[HSE03] Y-Au-In compound Y4Au5In (space group P4/mmm, no. 123), (110)-oriented surface, 10.0 Å film: electron work function = 3.38 eV
[mBEEF] D019 AlTi3, Au_Al defect, 1 in 6: ΔE_sub = 0.05 eV
[PBEsol] LiCaN (space group P42/mmc): calculated largest spacing between adjacent energy levels near the Fermi level = 1.160 eV, calculated electronic gap between occupied and empty levels = 1.160 eV
[PBEsol+DMFT] hafnium cobalt arsenide HfCoAs (space group Pnma, no. 62): largest screened d-shell local moment in the paramagnetic phase = 0.101 μB, maximum instantaneous local moment of a d shell = 1.381 μB, m*/m_band = 1.248